{"compound": "the reaction CHOH* → CH* + OH* on Si-terminated IrSi(011) (axes b < a < c)", "method": "RPBE//rev-vdW-DF2", "remark": "not checked against measurements", "surface reaction energy ΔE, each adsorbate in its own cell [eV]": -0.73}
{"compound": "bare Pt(111)", "system": "reaction Hacac → C5H7O2* + H* (by C-H scission, with further changes of bonds; Hacac = acetylacetone (enol)), 1.07 nm² cell", "method": "r2SCAN+rVV10", "remark": "not checked against measurements; its electronic state is in doubt; other bonds change too", "energy change of reaction from isolated reactants to adsorbed products [eV]": -1.80}
{"compound": "otherwise H-terminated Si(110)", "system": "reaction GeH3C4H9(g) → GeH2C4H9* + H* (dissociative adsorption) at two bonded surface atoms (bare Si and bare Si), 1.25 nm² simulation cell", "method": "HSE06-D3(BJ)//r2SCAN+rVV10", "remark": "not checked against measurements; other bonds change too; the product isn't quite the equation's", "ΔE_rxn from the separated reactants to the product [eV]": -1.34}
{"compound": "cleavage of hydrogen from surface-bound CH3CH, with CH2CH and H both staying adsorbed, on C54-TiSi2(111) terminated by silicon", "method": "RPBE//rev-vdW-DF2", "remark": "not checked against measurements", "surface reaction energy ΔE, each adsorbate in its own cell [eV]": 0.16}